Simulation summary

When β-Ge3N4 (shear strain of +3.6% between the [1-100] and [11-20] directions) is calculated with MS0, the mean electron effective mass is 0.24 electron masses.
When BiAgTe2 in No. 160 is calculated with PBEsol (remark: doubtful), the mean electron effective mass is 0.35 electron masses.